DFT results

SrCa3Ge2O8 (Amm2) was studied in rigid-ion Morse (force field), where its transverse speed of sound in a polycrystal equals 3.966 km/s and its elastic Debye temperature equals 574.0 K.
Ti4Co16CuNi3 (P-43m) was studied in EAM (force field), where its bulk modulus equals 156 GPa.
Within HSE06, the (110) surface of MgMnRhPt (F-43m) (8.6 Å film) is found to have a net magnetic moment of 1.23 μB per atom.
Li_Ga in Zr4GaSi (I422) (site fraction 1/4) was studied in r2SCAN, where its substitution energy equals 2.53 eV.
Within HSE06, the (10-10) surface of Sr2PtIn6 (P-3m1) (film thickness 11.2 Å) is found to have a work function of 3.07 eV.
Within SevenNet-l3i5 (machine-learned potential), 2H-YCuO2 (P63/mmc) is found to have a volume of 15.7 Å³ per atom.
Within rMS-RPBEl, a neutral H interstitial in V5Ga3 (I-4m2) (32-atom cell, V-rich) (remark: doubtful: it includes the strain energy of another functional's geometry) is found to have a formation energy of 0.56 eV.
Within r2SCAN, Cl_S (site 2 of 3) in Zn6S3Se2Te (Cm) (site fraction 1/9) is found to have a substitution energy of 1.72 eV.
Y8Bi3SbTe4 (R-3m) was studied in r²SCAN+D3(BJ), where its density of states within about 0.4 eV of the Fermi level equals 0.400 states/eV per atom.
Within PBEsol, V_Co (q = 0) (13-fold site) in Co3Cu3Al8 (P-1) (28-atom simulation cell, with respect to the elemental phases) (remark: doubtful: it relaxed to a cell whose proportions differ from the given one's by over 8%) is found to have a formation energy of 1.30 eV.
The (110) surface of tetragonal YSi2 (film thickness 8.3 Å) was studied in r2SCAN, where its surface energy equals 0.74 J/m².
Within PBEsol, Pd_V (q = 0) in V3Pd4 (P6/mmm) (28-atom supercell) is found to have a density of states within about 0.4 eV of the Fermi level of 0.865 states/eV per atom.